Formula & Space group & System & Theory & Electron affinity [eV] \\
\hline
tetragonal NaCuSe(1 0 0) surface & P4/nmm & d_slab = 8.1 Å & GGA-PBEsol & 3.17 \\